According to HSE06 on r²SCAN+rVV10 geometries, the perovskite modification of GdScO3 (+2% biaxial strain in the (110) film plane, Pnma symmetry) (remark: not checked against measurements; 4f levels left out) has a theoretical bandgap energy of 6.42 eV. At the DD-RSH-CAM level, a Bi-on-Al substitution in aluminum antimonide (remark: spin-orbit coupling matters here, and is left out) shows a trap level Et − Ev (1+/0) of 0.72 eV and a trap depth Ec − Et (1+/0) of 1.07 eV. At the optB88-vdW//rev-vdW-DF2 level, the reaction Hf(CH3O)(MeCp)2N* → Hf(MeCp)2N* + CH3O* on Hf/N-terminated HfN(100) (remark: the same calculation in rev-vdW-DF2 missed its lab check) shows an activation energy from the adsorbed reactant of 1.24 eV. At the binary-encounter-Bethe (BEB) theory on G0W0 levels//ωB97X-D3(BJ) level, gaseous Zn(OEt) (name: ethoxozinc) (remark: not checked against measurements) shows an electron-impact ionization rate constant (Maxwellian EEDF, Te = 2 eV) of 3.9e-16 m³/s, an electron-impact ionization rate constant (Maxwellian EEDF, Te = 3 eV) of 2.7e-15 m³/s, an electron-impact ionization rate constant (Maxwellian EEDF, Te = 5 eV) of 1.5e-14 m³/s and an electron-impact ionization rate constant (Maxwellian EEDF, Te = 10 eV) of 7.5e-14 m³/s. According to r²SCAN, one additional O atom incorporated in an amorphous W36Si14N50 matrix (mean over cells, equilibrium with ideal triplet O2 gas at half occupancy of the most stable site) (remark: not checked against measurements; a learned potential made the glass) has a log₁₀(P_gas/1 bar) at T = 25 °C of -137.6, a log₁₀(P_gas/1 bar) at T = 100 °C of -108.0 and a log₁₀(P_gas/1 bar) at T = 400 °C of -55.6. At the binary-encounter-Bethe (BEB) theory on G0W0 levels//ωB97X-D3(BJ) level, gaseous BiCl3 (name: bismuth trichloride) (remark: not checked against measurements) shows an electron ionization (EI) cross-section peak energy of 64 eV. According to r²SCAN+rVV10, the ligand transfer O* + BF3 → O-BF2* + F*, which hands F to a top Zn atom (originally bonded to 3 O) on clean (10-10)-oriented slab of wurtzite ZnO (1.34 nm² surface cell) (remark: not checked against measurements; a higher saddle may lie on the way; the saddle covers only part of the step) has a reverse reaction barrier of 0.11 eV. At the LAK on r²SCAN geometries level, an O atom (bonded to 2 In and 2 Zn at 2.01 to 2.11 Å) in amorphous oxide of In and Zn in the atomic ratio 5:1 (quenched structure 6, no defects) (remark: such values missed their lab check; a learned potential made the glass) shows a NQCC C_Q for ¹⁷O of -2.65 MHz. According to r²SCAN ΔSCF on r²SCAN+rVV10 geometries, a C atom (in C10H14CuO4; bonded to O and 2 C; one of 4 alike) of the adsorbed product of the step Cu(acac)2 → Cu(acac)* + acac* on bare Cu(111) (coverage 1.14 per nm²) (remark: its lab check passed, but had no case like this; the product may have lower forms) has a C 1s core-level binding energy relative to EF (calibrated against one experimental peak) of 285.90 eV. According to HSE06-D3(BJ)//r²SCAN+rVV10, the reaction Si-H* + GaEt3 → Si-Et* + GaHEt2 (ligand's swap with surface hydrogen) on Si(100)-(2×1), with one H on each dimer atom (1.18 nm² cell) (remark: not checked against measurements) has an energy barrier relative to the adsorbed reactants of 1.15 eV, a ΔETS (vs. separated reactants) of 0.39 eV, an Ea,rev (from adsorbed products) of 1.19 eV and an overall activation energy (maximum energy increase from any state to any later state, including desorption) of 1.15 eV. At the ωB97M-V/SMD//B3LYP-D4 with 12 explicit outer waters level, aqueous [TiF(OH)4]²⁻ (trigonal bipyramidal, doublet) shows a sum of IAO charges on the outer-shell water molecules of -0.75 e. According to HSE, Ru on Al's site in InAl3P4 [P-43m] (an ordered alloy) (remark: less sure for a partly filled d or f shell; a charge may not be stable; the host's gap may be too narrow) has a trap level Et − Ev (1-/2-) of 2.25 eV and a trap depth Ec − Et (1-/2-) of 0.15 eV. According to r²SCAN+rVV10, lone Pb adatom on a suspended 1T-PtSe2 sheet, one layer thick, with a single Pt vacancy (at the saddle point for penetration through the sheet) has a z (mid-plane of the sheet = 0) of -1.53 Å, a Bader charge of Pb of 0.83 e, a local magnetic moment on the Pb atom from Hirshfeld partitioning of 0.00 μB, a spin moment of the whole cell (N↑ − N↓) of 0.0 μB, a shortest Pb–Pt interatomic distance of 2.78 Å and an energy required to deform the sheet of 1.77 eV. According to HSE, substitutional N on an O site near the amorphous HfO2/amorphous InGaZn4O7 interface (site with 1 Hf, 1 In and 2 Zn neighbors in amorphous InGaZn4O7, 0.8 Å away from interface 2) (remark: one site in one model) has a total spin magnetization in charge state +4 of 1 μB, a N–O bond length, the shortest bond of the N atom, in charge state +4 of 1.320 Å, an intrinsic atomic orbital (IAO) partial charge of N in charge state +4 of 0.08 e and a Hirshfeld spin moment of the N atom carrying the most spin, charge state +4 of 0.52 μB. According to DD-PBE0 on HSE06 geometries, interstitial Ru in 4H-SiC [P63mc] (4H polytype, charge -1, spin 1/2, about C1 symmetry, nucleus: Si with 4 C at 1.76 to 1.90 Å, 3.81 Å from the atom with the most spin) (remark: the isotropic part lacks core polarization) has a Fermi-contact hyperfine coupling a for silicon-29 of -32.7 MHz and an anisotropic ²⁹Si hyperfine constant b (A∥ = a + 2b) of -2.04 MHz. At the HSE level, the As-C pair (As_C–C_i) in carbon [Fd-3m, No. 227] (charge 0, spin 1/2, about Cs symmetry, nucleus: C with 4 C at 1.38 to 1.55 Å, 1.38 Å from the atom with the most spin) (remark: its atoms moved far from the named sites) shows a smallest-magnitude principal value of the ¹³C hyperfine tensor of -21.9 MHz, a middle principal component of the carbon-13 HFC tensor (ordered by magnitude) of -23.4 MHz, a principal ¹³C hyperfine coupling constant of largest magnitude of -28.0 MHz and a core-polarization contribution to the ¹³C isotropic hyperfine coupling constant of 2.81 MHz.